Simulation summary

crystal & symmetry & case & functional & result \\
\hline
Pt$_{3}$NiAl$_{5}$ & P3m1 & neutral Al-on-Ni antisite defect (Al$_\text{Ni}$), periodic cell with 36 atoms & DFT (r2SCAN) & largest shift of a host atom 0.054 Å \\
CuS$_{2}$ & R$\bar{3}$m & neutral Cu-on-S antisite defect (Cu$_\text{S}$), 24-atom simulation cell, Cu-rich chemical potentials & DFT (r2SCAN) & formation energy 0.71 eV \\